Crystal & Symmetry & System & Functional & Remark & Result \\
\hline
Co₃Fe & P6₃/mmc, no. 194 & - & EAM (force field) & - & shear modulus (VRH average) 52.63 GPa; Young's modulus (Voigt–Reuss–Hill average) 143.2 GPa; C11 230.4 GPa; C12 161.3 GPa; C13 107.0 GPa; C33 334.2 GPa \\
MoSn₄C₅ & P3m1, no. 156 & - & PET-OMat-S (machine-learned potential) & - & shear modulus (VRH average) 63.28 GPa; Young's modulus (Voigt–Reuss–Hill average) 163.8 GPa; C11 243.4 GPa; C12 86.19 GPa; C13 70.72 GPa; C33 249.6 GPa \\
Hf₄Fe₃Pt & Pmmm, no. 47 & - & SevenNet-l3i5 (machine-learned potential) & - & shear modulus (VRH average) 38.31 GPa; Young's modulus (Voigt–Reuss–Hill average) 106.8 GPa; polycrystalline Poisson's ratio ν (Hill average) 0.394; longitudinal wave speed cL in a polycrystal 4.002 km s⁻¹; transverse sound velocity vt of the polycrystalline aggregate 1.671 km s⁻¹; elastic-constant Debye temperature TD 222.0 K \\
HfMgTi2Bi2 & I4mm & - & PBEsol & - & shear modulus (VRH average) 26.30 GPa; Young's modulus (Voigt–Reuss–Hill average) 70.96 GPa; C11 110.2 GPa; C12 65.40 GPa; C13 52.60 GPa; C33 146.2 GPa \\
Ti₂FePt₉ & P4/mmm, no. 123 & - & EAM (force field) & not the ground state & shear modulus (VRH average) 57.39 GPa; Young's modulus (Voigt–Reuss–Hill average) 159.4 GPa; C11 300.5 GPa; C12 220.2 GPa; C13 212.3 GPa; C33 270.0 GPa \\
Ti₃VC₂P₂ & P-6m2, no. 187 & P-6m2 configuration, 20% heteroatomic pairs & PET-OMat-S (machine-learned potential) & - & shear modulus (VRH average) 129.7 GPa; Young's modulus (Voigt–Reuss–Hill average) 316.4 GPa; highest Gamma-point phonon wavenumber of the calculated cell 593.6 1/cm; energy relative to the ordered P3m1 structure 0.164 meV/atom; polycrystalline Poisson's ratio ν (Hill average) 0.220; longitudinal wave speed cL in a polycrystal 8.702 km s⁻¹ \\
MgZnC2N4 & R-3m & - & PET-OMat-S (machine-learned potential) & - & shear modulus (VRH average) 29.51 GPa; Young's modulus (Voigt–Reuss–Hill average) 80.22 GPa; C11 127.0 GPa; C12 45.13 GPa; C13 62.90 GPa; C33 354.1 GPa \\
CdHg₂Zn₂Te₅ & R3m, no. 160 & - & MACE-MPA-0+D3(BJ) (machine-learned potential) & - & shear modulus (VRH average) 14.27 GPa; Young's modulus (Voigt–Reuss–Hill average) 38.61 GPa; C11 63.55 GPa; C12 37.45 GPa; C13 28.27 GPa; C33 80.27 GPa \\
Hg₃STe₂ & Imm2, no. 44 & - & PBEsol & - & shear modulus (VRH average) 14.31 GPa; Young's modulus (Voigt–Reuss–Hill average) 38.92 GPa; polycrystalline Poisson's ratio ν (Hill average) 0.360; longitudinal wave speed cL in a polycrystal 2.886 km s⁻¹; transverse sound velocity vt of the polycrystalline aggregate 1.350 km s⁻¹; elastic-constant Debye temperature TD 143.5 K \\
In₃Al₃P₅Sb & P3m1, no. 156 & - & MACE-MPA-0 (machine-learned potential) & - & shear modulus (VRH average) 28.92 GPa; Young's modulus (Voigt–Reuss–Hill average) 76.68 GPa; C11 117.1 GPa; C12 51.92 GPa; C13 47.86 GPa; C33 130.2 GPa \\
Ag₃CuAl₄ & Pmmm, no. 47 & - & PET-OMat-S (machine-learned potential) & - & shear modulus (VRH average) 14.31 GPa; Young's modulus (Voigt–Reuss–Hill average) 40.74 GPa; polycrystalline Poisson's ratio ν (Hill average) 0.424; longitudinal wave speed cL in a polycrystal 4.104 km s⁻¹; transverse sound velocity vt of the polycrystalline aggregate 1.494 km s⁻¹; elastic-constant Debye temperature TD 200.3 K \\
BaCa₃Mg₄Bi₄H₄ & I4mm, no. 107 & - & PBEsol & - & shear modulus (VRH average) 25.15 GPa; Young's modulus (Voigt–Reuss–Hill average) 61.83 GPa; C11 71.44 GPa; C12 27.45 GPa; C13 23.37 GPa; C33 54.88 GPa \\
TiSb & P2₁3, no. 198 & keeping the ZrSb lattice & PET-OMat-S (machine-learned potential) & - & shear modulus (VRH average) 27.58 GPa; Young's modulus (Voigt–Reuss–Hill average) 69.84 GPa; C11 96.59 GPa; C12 26.33 GPa; C44 23.44 GPa; polycrystalline Poisson's ratio ν (Hill average) 0.266 \\
Mg₂TiPb & P4/mmm, no. 123 & - & MACE-MPA-0 (machine-learned potential) & - & shear modulus (VRH average) 30.50 GPa; Young's modulus (Voigt–Reuss–Hill average) 77.05 GPa; C11 87.44 GPa; C12 48.54 GPa; C13 37.10 GPa; C33 72.72 GPa \\
BaCa₂Pb & Cmcm, no. 63 & - & MACE-MPA-0 (machine-learned potential) & doubtful: it relaxed to a cell whose proportions differ from the given one's by over 8% & shear modulus (VRH average) 12.54 GPa; Young's modulus (Voigt–Reuss–Hill average) 31.83 GPa; polycrystalline Poisson's ratio ν (Hill average) 0.269; longitudinal wave speed cL in a polycrystal 3.034 km s⁻¹; transverse sound velocity vt of the polycrystalline aggregate 1.706 km s⁻¹; elastic-constant Debye temperature TD 164.0 K \\
C7H5Bi & Pc & - & PET-OMAD-S+D3(BJ) (machine-learned potential) & - & shear modulus (VRH average) 8.57 GPa; Young's modulus (Voigt–Reuss–Hill average) 21.88 GPa; polycrystalline Poisson's ratio ν (Hill average) 0.277 \\
Pb₂Sn₃O₈ & C2/m, no. 12 & - & PBEsol & - & shear modulus (VRH average) 32.74 GPa; Young's modulus (Voigt–Reuss–Hill average) 86.43 GPa; polycrystalline Poisson's ratio ν (Hill average) 0.320; longitudinal wave speed cL in a polycrystal 4.084 km s⁻¹; transverse sound velocity vt of the polycrystalline aggregate 2.102 km s⁻¹ \\
Ba₄CoAu & C2/m, no. 12 & - & PBEsol & - & shear modulus (VRH average) 5.85 GPa; Young's modulus (Voigt–Reuss–Hill average) 15.34 GPa; polycrystalline Poisson's ratio ν (Hill average) 0.311; longitudinal wave speed cL in a polycrystal 1.996 km s⁻¹; transverse sound velocity vt of the polycrystalline aggregate 1.046 km s⁻¹; elastic-constant Debye temperature TD 100.5 K \\
Ta3Pt4 & I4/mmm & - & PET-OMAD-S (machine-learned potential) & - & shear modulus (VRH average) 72.31 GPa; Young's modulus (Voigt–Reuss–Hill average) 197.6 GPa; C11 298.8 GPa; C12 278.3 GPa; C13 164.0 GPa; C33 403.6 GPa \\
Zr₃TaC₂N₂ & R-3m, no. 166 & - & PET-OMat-S (machine-learned potential) & - & shear modulus (VRH average) 154.7 GPa; Young's modulus (Voigt–Reuss–Hill average) 384.2 GPa; C11 445.3 GPa; C12 134.6 GPa; C13 162.1 GPa; C33 421.9 GPa \\
Mn₂CoPd₃ & Cmmm, no. 65 & - & SevenNet-l3i5 (machine-learned potential) & - & shear modulus (VRH average) 44.38 GPa; Young's modulus (Voigt–Reuss–Hill average) 118.2 GPa; polycrystalline Poisson's ratio ν (Hill average) 0.331; longitudinal wave speed cL in a polycrystal 4.341 km s⁻¹; transverse sound velocity vt of the polycrystalline aggregate 2.180 km s⁻¹; elastic-constant Debye temperature TD 298.7 K \\
Os₂Au₅Si & Pbam, no. 55 & - & PET-OMat-S (machine-learned potential) & - & shear modulus (VRH average) 47.29 GPa; Young's modulus (Voigt–Reuss–Hill average) 129.9 GPa; polycrystalline Poisson's ratio ν (Hill average) 0.373; longitudinal wave speed cL in a polycrystal 3.649 km s⁻¹; transverse sound velocity vt of the polycrystalline aggregate 1.640 km s⁻¹; elastic-constant Debye temperature TD 216.6 K \\
BaMg₂Hg₃O₆ & C2/m, no. 12 & - & MACE-MPA-0 (machine-learned potential) & - & shear modulus (VRH average) 25.10 GPa; Young's modulus (Voigt–Reuss–Hill average) 67.07 GPa; polycrystalline Poisson's ratio ν (Hill average) 0.336; longitudinal wave speed cL in a polycrystal 3.744 km s⁻¹; transverse sound velocity vt of the polycrystalline aggregate 1.861 km s⁻¹; elastic-constant Debye temperature TD 242.4 K \\
Ca₂Sn₃O₈ & C2/m, no. 12 & - & r2SCAN & - & shear modulus (VRH average) 51.93 GPa; Young's modulus (Voigt–Reuss–Hill average) 136.4 GPa; polycrystalline Poisson's ratio ν (Hill average) 0.314; longitudinal wave speed cL in a polycrystal 6.086 km s⁻¹; transverse sound velocity vt of the polycrystalline aggregate 3.171 km s⁻¹ \\